ordered Zr$_{0.25}$Ti$_{0.75}$N (space group Pm$\bar{3}$m) / PET-MAD-S 1.6 (machine-learned potential) / cell volume per atom 10.3 Å³ per atom
V$_{4}$Si$_{2}$CN (space group P$\bar{3}$m1) / r2SCAN / ΔH$_{f}$ -0.72 eV atom⁻¹
Hf$_{3}$Nb$_{2}$Pt (space group Cmmm) / SevenNet-l3i5 (machine-learned potential) / lowest q = 0 optical phonon frequency ν$_{opt}$ (minus sign if imaginary) 36.28 cm-1
Pb3CdSe4 (space group Amm2), at 3 GPa / M08-SO / energy at which optical absorption first reaches 10 per micrometre 3.530 eV / R at 589 nm 30.45 % / RI at 589 nm 3.462 / RI at 193 nm 1.863 / k at 193 nm 3.118
PbMgSe$_{2}$ (space group Pmmn) / r2SCAN+rVV10 / cell volume per atom 28.8 Å³ per atom
Ca2AuP (space group R3m) / N12 / lowest q = 0 optical phonon frequency ν$_{opt}$ (minus sign if imaginary) 69.10 cm-1
CoGaB$_{2}$O$_{6}$ (space group R$\bar{3}$), opposite spins on successive (10$\bar{1}$0) layers / PBEsol / mass density 4.998 g/cm3 / nearest-neighbor distance averaged over all atoms 1.495 Å
Tl$_{2}$CuMnCl$_{6}$ (space group C2/m), parallel spin configuration / LDA / cell volume per atom 21.1 Å³ per atom
caesium auride (CsAu) (space group Pm$\bar{3}$m), at 4 gigapascals / rSCAN / hole effective mass (harmonic mean over directions) 0.107 m_0
Mg2HgZnS4 (space group P3m1) / PBEsol / cell volume per atom 22.4 Å³ per atom
C$_{6}$H$_{16}$Al$_{2}$Cl$_{4}$N$_{2}$ (space group P$\bar{1}$) / HSE06+D3 / cell parameter a 6.750 Å / cell parameter along the b axis 7.322 Å / unit-cell edge length c 8.081 Å / mass density 1.510 g/cm3 / nearest-neighbor distance averaged over all atoms 1.310 Å
TaW$_{3}$Mo$_{4}$Ru$_{4}$Pt$_{4}$ (space group Immm), biaxially strained by -4.5% in the (001) plane / HSE06 / cell volume per atom 14.0 Å³ per atom
ordered In$_{2.5}$Ga$_{0.5}$Se$_{4}$ (space group I$\bar{4}$) / HSE06 / theoretical bandgap 0.00 eV
Rh$_{2}$Pt$_{7}$ (space group Fmmm), constrained to the Co$_{2}$Pt$_{7}$ lattice / r2SCAN / bulk modulus 317 GPa
MnFe$_{2}$Al$_{3}$ (space group Cmmm), at 2 gigapascals / PBEsol / cell parameter a 4.006 Å / cell parameter along the b axis 12.10 Å / unit-cell edge length c 2.906 Å / mass density 5.836 g/cm3 / nearest-neighbor distance averaged over all atoms 2.451 Å / minimum distance from Mn to its nearest neighbors 2.474 Å
HfVBr$_{6}$ (space group P$\bar{3}$1m), 120° spiral magnetic order / rev-vdW-DF2 / net spin moment 0.00 μB/atom
Cu$_{2}$CrSe$_{4}$ (space group C2) / mBEEF / net spin moment 0.02 μB/atom
ordered In$_{0.5}$Ga$_{0.5}$Al$_{4}$As$_{2}$Bi$_{3}$ (space group Pm) / PET-MAD-S 1.6 (machine-learned potential) / bulk modulus 50 GPa
Mn$_{13}$Fe$_{3}$ (space group Amm2) / PBEsol (remark: doubtful) / bulk modulus 201 GPa
ZrTaGeSn (space group P3m1) / PET-MAD-S 1.6 (machine-learned potential) (remark: without LO-TO splitting) / highest Γ-point phonon frequency 280 cm-1
MnRhCoAl (space group P4$_{2}$/mmc) / PBEsol / N(E) within ~0.4 eV of E$_{F}$ 0.495 states/eV per atom / spin polarization near the Fermi level 60.45 % / largest local magnetic moment (spin contribution) 3.081 μB / energy relative to the F$\bar{4}$3m ordering 16.21 meV/atom
Pd$_{4}$Cu$_{3}$Ag$_{2}$ (space group Immm) / PET-MAD-S 1.6 (machine-learned potential) / lowest q = 0 optical phonon frequency ν$_{opt}$ (minus sign if imaginary) 95.90 cm-1
W$_{5}$Mo$_{7}$ (space group P2/m), biaxially strained by -1% in the (001) plane / PET-OMat-S (machine-learned potential) / strain energy 4.574 meV/atom / mean in-plane stress (negative in compression) -4.636 GPa
BaCu$_{2}$O$_{4}$ (space group I4$_{1}$/a) / r2SCAN (remark: doubtful) / hole effective mass (harmonic mean over directions) 4.342 m_0